With HISS, we obtain for substitutional Tc on the Al site in aluminum nitride (AlN) (net magnetization 1 μB (q = +1), 0 μB (q = 0)) (remark: such values missed their lab check) a vertical emission energy if radiative (electron capture at charge +1) of 2.67 eV, a vertical photoionization energy (electron release from charge 0) of 4.15 eV, a vertical emission energy if radiative (hole capture at charge 0) of 2.47 eV and a vertical photoionization energy (hole release from charge +1) of 3.95 eV.